Boltzmann equation in r2SCAN+U gives SrW2O6 [C2/m] a relative contribution of phonon coherences to the lattice thermal conductivity at 300 K (BTE, r2SCAN+U) of 4.65 % and a mean phonon Γ/ω at 300 K (r2SCAN+U BTE) of 2.10 %. Boltzmann equation in r2SCAN+U gives Hf3V4O16 [P-1] a relative contribution of phonon coherences to the lattice thermal conductivity at 300 K (BTE, r2SCAN+U) of 27.61 %, a lattice thermal conductivity anisotropy κ_max/κ_min at 300 K (r2SCAN+U, BTE) of 1.38, a lowest directional κL at 300 K (r2SCAN+U, phonon BTE) of 2.10 W/mK, a mode-averaged phonon linewidth normalized by frequency at 300 K in r2SCAN with a Hubbard U correction of 2.7 % and an average lattice thermal conductivity at 300 K (r2SCAN+U) of 2.48 W/mK. Boltzmann equation in r2SCAN+U gives SrCaCr(PO4)2 [P-1] a relative contribution of phonon coherences to the lattice thermal conductivity at 300 K (BTE, r2SCAN+U) of 18.06 % and a mean phonon Γ/ω at 300 K (r2SCAN+U BTE) of 2.33 %. Boltzmann equation in r2SCAN+U gives MoO(PO4) [Cc] a relative contribution of phonon coherences to the lattice thermal conductivity at 300 K (BTE, r2SCAN+U) of 5.25 % and a mean phonon Γ/ω at 300 K (r2SCAN+U BTE) of 1.69 %. Boltzmann equation in r2SCAN+U gives MnSeO3 [Pnma] a relative contribution of phonon coherences to the lattice thermal conductivity at 300 K (BTE, r2SCAN+U) of 12.11 % and a mean phonon Γ/ω at 300 K (r2SCAN+U BTE) of 3.21 %. Boltzmann equation in r2SCAN+U gives Ga4V2O9 [P-3c1] a relative contribution of phonon coherences to the lattice thermal conductivity at 300 K (BTE, r2SCAN+U) of 16.85 % and a mean phonon Γ/ω at 300 K (r2SCAN+U BTE) of 2.94 %. Boltzmann equation in r2SCAN+U predicts that MnPdPt2O6 [R3] has a relative contribution of phonon coherences to the lattice thermal conductivity at 300 K (BTE, r2SCAN+U) of 0.78 % and a mean phonon Γ/ω at 300 K (r2SCAN+U BTE) of 0.81 %. Boltzmann equation in r2SCAN+U predicts that Mg4VO5 [I4/m] has a relative contribution of phonon coherences to the lattice thermal conductivity at 300 K (BTE, r2SCAN+U) of 1.61 % and a mode-averaged phonon linewidth normalized by frequency at 300 K in r2SCAN with a Hubbard U correction of 0.7 %. Boltzmann equation in r2SCAN+U gives La3CuO6 [P2/m] a relative contribution of phonon coherences to the lattice thermal conductivity at 300 K (BTE, r2SCAN+U) of 5.35 %, a lattice thermal conductivity anisotropy κ_max/κ_min at 300 K (r2SCAN+U, BTE) of 1.22, a lowest directional κL at 300 K (r2SCAN+U, phonon BTE) of 5.28 W/mK, a mean phonon Γ/ω at 300 K (r2SCAN+U BTE) of 2.17 % and a directionally averaged κL at 300 K (BTE, r2SCAN+U) of 5.99 W/mK. Boltzmann equation in r2SCAN+U gives CaCrTi(PO4)3 [R3c] a relative contribution of phonon coherences to the lattice thermal conductivity at 300 K (BTE, r2SCAN+U) of 39.47 % and a mean phonon Γ/ω at 300 K (r2SCAN+U BTE) of 3.62 %. Boltzmann equation in r2SCAN+U predicts that Cu2NiO3 [Pmmn] has a relative contribution of phonon coherences to the lattice thermal conductivity at 300 K (BTE, r2SCAN+U) of 1.78 % and a mean phonon Γ/ω at 300 K (r2SCAN+U BTE) of 1.53 %. Boltzmann equation in r2SCAN+U gives La7Mo7O30 [P-1] a relative contribution of phonon coherences to the lattice thermal conductivity at 300 K (BTE, r2SCAN+U) of 29.51 % and a mean phonon Γ/ω at 300 K (r2SCAN+U BTE) of 3.02 %. Boltzmann equation in r2SCAN+U gives HP-(VO)2P2O7 a relative contribution of phonon coherences to the lattice thermal conductivity at 300 K (BTE, r2SCAN+U) of 8.34 % and a mode-averaged phonon linewidth normalized by frequency at 300 K in r2SCAN with a Hubbard U correction of 1.8 %. Boltzmann equation in r2SCAN+U gives stranskiite (CuZn2(AsO4)2) a relative contribution of phonon coherences to the lattice thermal conductivity at 300 K (BTE, r2SCAN+U) of 5.13 % and a mean phonon Γ/ω at 300 K (r2SCAN+U BTE) of 1.99 %. Boltzmann equation in r2SCAN+U predicts that Fe2O(PO4) [C2/c] has a relative contribution of phonon coherences to the lattice thermal conductivity at 300 K (BTE, r2SCAN+U) of 15.75 % and a mode-averaged phonon linewidth normalized by frequency at 300 K in r2SCAN with a Hubbard U correction of 3.0 %. Boltzmann equation in r2SCAN+U predicts that gaudefroyite (Ca4Mn3O3(BO3)3(CO3)) has a relative contribution of phonon coherences to the lattice thermal conductivity at 300 K (BTE, r2SCAN+U) of 25.42 % and a mean phonon Γ/ω at 300 K (r2SCAN+U BTE) of 2.76 %. Boltzmann equation in r2SCAN+U gives ZnNiO2 [R-3m] a relative contribution of phonon coherences to the lattice thermal conductivity at 300 K (BTE, r2SCAN+U) of 3.00 % and a mean phonon Γ/ω at 300 K (r2SCAN+U BTE) of 3.50 %.